Simulation summary

orthorhombic BaTiO3(100) with a hexagonal WC(10-10) overlayer by r2SCAN+rVV10 => shortest nearest-neighbour distance across the interface 2.07 angstrom, interface dipole barrier 0.20 eV